DFT results

At the PBEsol level, Hf₆ZrTaN₈ [Fmm2] ((100) plane strained biaxially by +3%) shows a density of states within about 0.4 eV of the Fermi level of 0.301 states/eV per atom, an energy relative to the unstrained cell of 37.16 meV/atom and a mean in-plane stress, positive in tension of 16.86 GPa.
At the PBE level, filled skutterudite EuOs₄Sb₁₂ (+3% [111] uniaxial strain) (remark: doubtful) shows a density of states within about 0.4 eV of the Fermi level of 0.568 states/eV per atom and a spin polarisation near the Fermi level of 27.92 %.